Calculated properties

Formula  Space group  System  Theory  Remark  Result
TaCr2  Fd-3m  -  LAK  -  density of states within about 0.4 eV of the Fermi energy 0.868 states/eV per atom
Sr3Au2In7  C2/m  Sn_In defect (7-fold site), sublattice concentration 1/21  WC  -  density of states within about 0.4 eV of the Fermi energy 0.408 states/eV per atom
NiAs-type SnCu  -  Pd_Sn defect, 12.5% Pd doping  r2SCAN  -  density of states within about 0.4 eV of the Fermi energy 0.349 states/eV per atom
NbW3S3Se5  Pm  V_S^{×} defect (site 3 of 3), 24 atoms per supercell  r2SCAN+rVV10  -  density of states within about 0.4 eV of the Fermi energy 0.282 states/eV per atom
Mn5Fe3  Cmmm  -  PBEsol  doubtful  density of states within about 0.4 eV of the Fermi energy 1.170 states/eV per atom; spin polarization around the Fermi energy -18.79 %; highest spin magnetic moment among all atomic sites 1.387 Bohr magnetons
NiAlO4  Pmmm  -  r2SCAN  -  density of states within about 0.4 eV of the Fermi energy 0.475 states/eV per atom; spin polarization around the Fermi energy -76.17 %; highest spin magnetic moment among all atomic sites 0.352 Bohr magnetons
phi-AgIn2  I4/mcm  Au_In defect, sublattice concentration 1/16  r2SCAN  -  density of states within about 0.4 eV of the Fermi energy 0.361 states/eV per atom
Hf5MoN6  P-6m2  -  optB88-vdW  -  density of states within about 0.4 eV of the Fermi energy 0.396 states/eV per atom
CuNiAl12  R-3  -  HSE06  -  density of states within about 0.4 eV of the Fermi energy 0.311 states/eV per atom
ScZr2Fe  P4mm  Ta_Zr defect (13-fold site), sublattice concentration 1/16  r2SCAN+SOC  -  density of states within about 0.4 eV of the Fermi energy 0.827 states/eV per atom
ZrPt3Al2  P63/mmc  -  r2SCAN+rVV10  -  density of states within about 0.4 eV of the Fermi energy 0.363 states/eV per atom
Mn3Co2Pt3Ni4  P4mm  Ag_Ni defect (next to 4 Mn, 4 Ni and 4 Pt), 25% Ag doping  r2SCAN  -  density of states within about 0.4 eV of the Fermi energy 0.564 states/eV per atom; spin polarization around the Fermi energy -38.95 %; net spin magnetic moment per cell 18.44 Bohr magnetons; highest spin magnetic moment among all atomic sites 4.116 Bohr magnetons
Pd2In3  P-3m1  Ga_In defect (11-fold site), sublattice concentration 1/27  SG4  -  density of states within about 0.4 eV of the Fermi energy 0.269 states/eV per atom
SrAu8Ag3  Cm  Li_Ag defect (next to 3 Ag, 12 Au and 1 Sr), sublattice concentration 1/9  HSE06  -  density of states within about 0.4 eV of the Fermi energy 0.212 states/eV per atom
Zr3MoRh2  P-3m1  -  TM  -  density of states within about 0.4 eV of the Fermi energy 0.576 states/eV per atom
In6GaBi  P4/mmm  -  GAM  -  density of states within about 0.4 eV of the Fermi energy 0.478 states/eV per atom